Computed values

Calculations on NS3Tb3 (No. 62) (evaluated at temperature T = 600 K) with r²SCAN yield a cubic anharmonic force as a percentage of the harmonic force at classical thermal displacements of 23, a percent 4-phonon contribution to τ⁻¹ of heat-carrying phonons of 12 and a wave-like tunneling share of κ_L in percent of 16.

With r²SCAN, we obtain for Au2Ba5O8 (No. 139) (evaluated at temperature T = 600 K) a cubic anharmonic force as a percentage of the harmonic force at classical thermal displacements of 26, a percent 4-phonon contribution to τ⁻¹ of heat-carrying phonons of 23 and a wave-like tunneling share of κ_L in percent of 31.